Calculations on Ag at the Rh(111)/TaN(0001) coincidence interface with Ta-terminated WC-type TaN (most stable solute position, Γ = 1/1.00 atoms/nm², 16:13 interface supercell, twisted by 13.9°, TaN lattice strained 1.5% and 1.5%) with r2SCAN meta-GGA (remark: an idealized interface, with no sites tried inside the TaN) yield a distance from the Ag solute to the nearest Rh atom of 2.71 angstrom, a q_Bader of the Ag solute of 0.04 e, a local magnetic moment of the Ag solute from Hirshfeld analysis of 0.00 μB and a site volume of the Ag solute from Voronoi tessellation of 14.9 Å3.